DFT results

Crystal & Space group & Case & Functional & Result \\
\hline
Ba$_3$ZnIn intermetallic & Cmcm, #63 & - & r2SCAN+rVV10 & electrons per atom (filled shells, Ba 5p) 6.0; band centre from the Fermi level (filled shells, Ba 5p) -14.25 eV; electrons per atom (filled shells, Zn 3d) 10; band centre from the Fermi level (filled shells, Zn 3d) -7.23 eV; electrons per atom (filled shells, In 5s) 1.7; band centre from the Fermi level (filled shells, In 5s) -4.98 eV \\
HfNbAs$_2$Te$_2$ & Imm2, #44 & - & r2SCAN & quadrupole coupling size (Nb) 46.0 MHz; highest NQR line (Nb) 7.33 MHz; field gradient Vzz (As) 14.9 ×10²¹ V/m²; field gradient's asymmetry (As) 0.26; quadrupole coupling size (As) 112 MHz; highest NQR line (As) 56.5 MHz \\
strontium tantalum vanadium oxide Sr$_2$TaVO$_6$ & I4/m, #87 & - & r2SCAN+U & bulk modulus 173 GPa \\
Ca2Pd6P & R-3m & - & r2SCAN & states at the Fermi level 0.26 per eV per atom \\
lanthanum gold scandium telluride La$_2$AuScTe$_5$ & Cmc2$_1$, #36 & - & r2SCAN+rVV10 & band centre from the valence band top (filled shells, Sc 3d) -2.69 eV; electrons per atom (filled shells, Te 5s) 1.7; band centre from the valence band top (filled shells, Te 5s) -11.52 eV; electrons per atom (filled shells, Te 5p) 4.5; band centre from the valence band top (filled shells, Te 5p) -3.06 eV \\
BaInF5 & P21/c & - & HSE06 & calculated least direct gap 7.23 eV; calculated band gap with spin-orbit coupling 7.23 eV \\
cesium neptunium selenide Cs$_2$NpSe$_4$ & I4/mmm, #139 & - & r2SCAN+rVV10 & energy of formation -1.29 eV per atom \\
Sn2SbTe & I41/amd & - & r2SCAN+rVV10 & calculated band gap with spin-orbit coupling 0.00 eV \\
silver manganese indium telluride AgMn$_2$InTe$_4$ & I$\bar{4}$2m, #121 & - & r2SCAN+rVV10 & sizes of spin moments (with spin-orbit coupling, Mn) 4.32 μB \\
Hf(AsO4)F & C2/m & - & r2SCAN & mean electron mass 1.10 electron masses \\
RuP$_3$O$_9$ & P2$_1$/c, #14 & - & r2SCAN & hole mass (along c) 4.7 m_e; hole mass (along b) 13 m_e \\
La$_4$C$_2$Cl$_5$ & Immm, #71 & - & r2SCAN+rVV10 & mean Bader charge (La) 1.71 e; mean Bader charge (C) -1.40 e; mean Bader charge (Cl) -0.81 e \\
Sc5InGa6 & Immm & - & r2SCAN & resistivity times mean free path along worst axis 38.5 ×10⁻¹⁶ Ω m² \\
Cu$_2$Zn$_3$ intermetallic & Imma, #74 & - & r2SCAN & plasma frequency 7.29 eV; rms Fermi velocity 10.5 ×10⁵ m/s; resistivity times mean free path 10.1 ×10⁻¹⁶ Ω m²; lowest plasma frequency 6.14 eV; highest plasma frequency 7.82 eV; resistivity times mean free path along best axis 8.95 ×10⁻¹⁶ Ω m² \\
K$_2$BiHCl$_6$ & P1, #1 & - & r2SCAN+rVV10 & quadrupole coupling size (H) 0.049 MHz; highest NQR line (H) 0.037 MHz \\
LaFeGa intermetallic & C2/m, #12 & - & r2SCAN & bulk modulus 56 GPa \\
CaPaO2N & I4/mcm & - & r2SCAN & volume 15.2 Å³ per atom \\
manganese palladium telluride Mn$_3$Pd$_2$Te$_8$ & C2/m, #12 & - & r2SCAN+rVV10 & states at the Fermi level per eV per atom of its element (Mn 3d) 0.30; states at the Fermi level per eV per atom of its element (Pd 4d) 0.44; states at the Fermi level per eV per atom of its element (Te 5s) 0.022; states at the Fermi level per eV per atom of its element (Te 5p) 0.52 \\
lanthanum nickel rhodium silicide La$_3$Ni$_2$Rh$_2$Si$_4$ & Immm, #71 & - & r2SCAN & nearest neighbours (Ni–Si) 2.35 Å; nearest neighbours (Si–Si) 2.40 Å; nearest neighbours (Rh–Si) 2.42 Å; nearest neighbours (La–Rh) 3.16 Å; nearest neighbours (La–Si) 3.18 Å \\
MgAl2 & P63/mmc & - & r2SCAN & energy of formation -0.01 eV per atom \\
GdHTe & P$\bar{6}$m2, #187 & - & r2SCAN & nearest neighbours (Gd–H) 2.33 Å; nearest neighbours (Gd–Te) 3.16 Å \\
Ge$_2$OF$_5$ & C2/m, #12 & - & r2SCAN & shear modulus 35.9 GPa; Young's modulus 94.0 GPa; Poisson ratio 0.31; density 4.67 g/cm³; hydrostatic bulk modulus 78.3 GPa; universal anisotropy index 2.0 \\
HfZr2Ni3PdAs4 & Pm & - & r2SCAN & nearest neighbours (Ni–As) 2.32 Å; nearest neighbours (Pd–As) 2.55 Å; nearest neighbours (Zr–As) 2.66 Å; nearest neighbours (Hf–As) 2.73 Å \\
LaPd$_4$Zn$_8$ intermetallic & I4/mmm, #139 & - & r2SCAN & nearest neighbours (Pd–Zn) 2.59 Å; nearest neighbours (Zn–Zn) 2.59 Å; nearest neighbours (La–Zn) 3.10 Å \\
palladium copper antimonide Pd$_4$CuSb$_2$ & P4/mmm, #123 & - & r2SCAN & states at the Fermi level 0.45 per eV per atom \\
copper vanadium sulfide CuVS$_3$ & Pnma, #62 & - & r2SCAN & bulk modulus 50 GPa \\
sodium copper titanium oxide NaCuTiO$_3$ & Pnma, #62 & - & r2SCAN shifted to the HSE06 gap & refractive index at long wavelengths 2.16; electronic permittivity 4.65; refractive index at 589 nm 2.27; birefringence at long wavelengths 0.215; birefringence at 589 nm 0.277; Abbe number 13 \\
Sc$_4$PdPt$_2$Au intermetallic & R$\bar{3}$m, #166 & - & r2SCAN & plasma frequency 5.37 eV; rms Fermi velocity 6.01 ×10⁵ m/s; resistivity times mean free path 10.8 ×10⁻¹⁶ Ω m²; lowest plasma frequency 5.31 eV; highest plasma frequency 5.40 eV; resistivity times mean free path along best axis 10.7 ×10⁻¹⁶ Ω m² \\
Bi2Se3 & P21/m & - & r2SCAN+rVV10 & elastic constant (C44) 25.4 GPa; elastic constant (C55) 14.9 GPa; elastic constant (C66) 11.7 GPa; elastic constant (C15) 6.3 GPa; elastic constant (C25) -1.0 GPa; elastic constant (C35) 8.7 GPa \\
KLiSnSe2 & C2/m & - & r2SCAN+rVV10 & energy above hull 48 meV/atom; cohesive energy 3.31 eV/atom; density 3.79 g/cm³; formation energy with spin-orbit coupling -1.022 eV/atom \\
SrIr$_2$Zn$_3$ intermetallic & P6/mmm, #191 & 193Ir Mössbauer spectrum & r2SCAN & isomer shift against Ir metal (Ir) -0.09 mm/s \\
barium bismuth zirconium oxide Ba$_3$BiZr$_2$O$_9$ & P$\bar{3}$m1, #164 & - & HSE06 & calculated least direct gap 2.98 eV \\